Calculated properties

compound  symmetry  method  C_abs/V of a small sphere in water (400–700 nm) [μm²/μm³]  C_abs/V of a small sphere in water (700–1350 nm) [μm²/μm³]
Hf3NbO  Pm-3m  DFT (r2SCAN)  16  4.2
La2CuAu  P21/m, no. 11  DFT (r2SCAN)  28  5.2